## orthorhombic SeF4 (P2_12_12_1)
r2SCAN+rVV10 results
theoretical lowest direct bandgap: 5.06 eV

## triclinic C16H11Cl2NOS (P-1)
HSE results
theoretical lowest direct bandgap: 3.70 eV
theoretical band gap including spin-orbit coupling: 3.68 eV

## C14H14CdN4O4 (Iba2)
HSE results
theoretical lowest direct bandgap: 3.92 eV
theoretical band gap including spin-orbit coupling: 3.90 eV

## orthorhombic TlInI2 (Amm2)
HSE results
theoretical lowest direct bandgap: 1.96 eV
theoretical band gap including spin-orbit coupling: 1.55 eV
theoretical spin-orbit-corrected direct band-gap energy: 1.55 eV